Computed values

Task: estimate the HSE06 result for La2Pt (R-3m) (remark: doubtful: it includes the strain energy of another functional's geometry).
Answer: formation energy -0.84 eV/atom

Task: estimate the r2SCAN result for TiMnIrRu (P-43m).
Answer: formation energy -0.64 eV/atom

Task: estimate the r2SCAN+rVV10 result for BiGa2FeO6 (R3) (remark: not the ground state).
Answer: formation energy -1.74 eV/atom

Task: estimate the LDA result for RhCoMo4 (F-43m) (remark: doubtful: it includes the strain energy of another functional's geometry).
Answer: formation energy 0.47 eV/atom